Computed values

| crystal | case | method | remark | ⁶⁷Zn quadrupolar coupling constant C_Q [MHz] |
|---|---|---|---|---|
| amorphous InGaZnO4 | Zn atom (bonded to 4 O; 3.14 Å from the defect) at interstitial H (charge -1; as a hydroxyl; nearest metals Zn at 2.5 Å, Ga at 2.7 Å, Zn at 2.7 Å, In at 2.8 Å and Zn at 2.8 Å) | HSE06 on r²SCAN geometries | such values missed their lab check; a learned potential made the glass; metals trap two of the electrons, and in HSE06 such forms are almost never as stable as charge +1; includes a lasting rearrangement of the glass | 19.8 |